SCAN+rVV10 run on SnCoCu2Se4 (space group I-42m, no. 121), Pb_Cu, sublattice concentration 1/8 (remark: doubtful: it includes the strain energy of another functional's geometry) finished: substitution energy = 1.17 eV
DFT (LDA) run on Mg2SiO4 (space group Cmc21, no. 36), Lu_Mg (4-fold site), sublattice concentration 1/12 (remark: doubtful: it includes the strain energy of another functional's geometry) finished: substitution energy = 1.67 eV
r²SCAN+rVV10 run on RbCl2 (space group I4/mmm, no. 139), S_Cl (6-fold site), sublattice concentration 1/20 finished: substitution energy = 2.38 eV
DFT-r2SCAN run on ZnAgRbSe2 (space group C2/m, no. 12), Ni_Ag, sublattice concentration 1/6 finished: substitution energy = 0.87 eV